{"compound": "AgAl2InSc4", "space_group": "R-3m", "method": "DFT-r2SCAN", "plasma frequency [eV]": 2.80, "rms Fermi velocity [×10⁵ m/s]": 2.85, "resistivity times mean free path [×10⁻¹⁶ Ω m²]": 20.4, "lowest plasma frequency [eV]": 2.78, "highest plasma frequency [eV]": 2.82, "resistivity times mean free path along best axis [×10⁻¹⁶ Ω m²]": 20.2}
{"compound": "Na3Pu3VS8", "space_group": "R-3m", "method": "DFT-r2SCAN", "magnetisation [T]": 0.52, "spin polarisation at Fermi level [%]": 100}
{"compound": "Ba4As2O", "space_group": "Cmce", "method": "r²SCAN+rVV10", "electrons per atom (filled shells, O 2p)": 5.3, "band centre from the valence band top (filled shells, O 2p) [eV]": -2.70}
{"compound": "Br2F6K3Sb", "space_group": "C2/m", "method": "DFT-HSE06", "computed least direct gap [eV]": 3.73, "computed band gap with spin-orbit coupling [eV]": 3.66, "computed least direct gap with spin-orbit coupling [eV]": 3.66}